Computed values

Q: What does DFT-r2SCAN give for the (100) face of MgNiO3 in No. 62 (5.1-Å-thick slab)?
A: The EA is 5.8 eV.